Within r2SCAN+rVV10, KO3 in I4/mcm is found to have a magnetic moment of 0.0 Bohr magnetons per atom.
Sr2CoN2 in I4/mmm was studied in r2SCAN+rVV10, where its magnetic moment equals 0.0 Bohr magnetons per atom.